DFT results

Mn2Fe3Pt2Ni3 [P4mm] | MACE-MPA-0 (machine-learned potential) (remark: not the ground state) | bulk modulus B0: 169 GPa
cerium iron phosphide (CeFe2P2) [I4/mmm] | DFT (PBEsol) | V/N: 14.2 Å³/atom
MgLaNi2Si2 [P-3m1], (11-20) surface, 6.1 Å film | DFT (PBEsol) | D(E) averaged from about 0.2 eV below to about 0.2 eV above EF: 0.779 states/eV per atom
NbMo3 intermetallic [Fm-3m] | SevenNet-0 (machine-learned potential) (remark: without LO-TO splitting) | highest-frequency Γ mode without LO–TO splitting: 151 cm^-1